DFT results

- HgMg2Zn2SeTe4 [Cm], +2% biaxial strain in the (010) plane, other dimensions held: DFT-r2SCAN mean nearest-neighbor separation 2.690 Å, min. Mg–1NN distance 2.592 Å, longest Mg–neighbour distance in the first coordination sphere 2.837 Å
- CsAuS2O8 [P-1], on the lattice of RbAuS2O8: DFT-HSE06 mean nearest-neighbor separation 1.645 Å, ⟨d⟩ from the Cs site to its 12 NNs 3.238 Å